First-principles data

Within PBEsol ΔSCF on r²SCAN+rVV10 geometries, a surface Hf atom (bonded to 6 O, and to N of the adsorbate; 1.9 Å below the adsorbate-free surface's top heavy atom) beside intact adsorbed NF3 on hydroxylated (-111) surface of monoclinic HfO2 with 2.3 terminal and 2.3 bridging OH groups per nm² (0.76 nm⁻² coverage) (remark: its lab check passed, but had no case like this; its calibration, in a metal, may not carry over; at best metastable, as a reacted form is lower; less sure for a transition metal in a compound) is found to have a Hf 4f7/2 core-level binding energy (CLBE, from the surface's pre-adsorption vacuum level, aligned to one measured peak) of 21.15 eV.